MgY2Pd3Al4 (space group P-4m2, #115), substitutional Cu on the Pd site (Cu(Pd)) (8-fold site), 1-in-12 replacement by PBEsol -> energy of substitution 1.45 eV
ordered HfS0.8Se1.2 (space group P-1, #2), substitutional Cl on the S site (Cl(S)) (site 2 of 2), 1-in-8 replacement by r2SCAN (remark: doubtful: it includes the strain energy of another functional's geometry) -> energy of substitution 0.06 eV